CaAg4P2 in Cmmm
functional: PBEsol
electronic density of states near the Fermi level (within about 0.2 eV): 0.246 states/eV per atom
polycrystalline shear modulus in the Voigt-Reuss-Hill approximation: 32.12 GPa
modulus of elasticity (Hill average): 86.71 GPa
Poisson's ratio (Hill): 0.350
longitudinal sound velocity vl (polycrystalline): 4.409 km/s
shear sound speed (polycrystalline): 2.119 km/s

MgBeGe2As4 in I-4
functional: r2SCAN
remark: doubtful
one-third of the trace of the high-frequency dielectric tensor: 11.08
direction-averaged n(0): 3.329

Sc2N in I4_1/amd
functional: r2SCAN
atomic volume: 16.0 Å3/atom

TiCu3 in I4/mmm, lattice parameters set to TiAl3 values
functional: HSE06
lowest optical phonon frequency at Γ (imaginary shown as negative): 72.73 cm⁻¹